Q: What does DD-PBE0 on HSE06 geometries give for the C-N pair (C_O–N_O) in α-alumina (R3̄c, rhombohedral) (charge +2, spin 1/2, about C1 symmetry, nucleus: Al with 5 O at 1.82 to 2.01 Å and 1 N at 2.25 Å, 3.17 Å from the atom with the most spin)?
A: The aluminum-27 nuclear quadrupole coupling eQV_zz/h is 4.45 MHz and the spin density integrated over the atom's Voronoi cell is 0.015 electrons.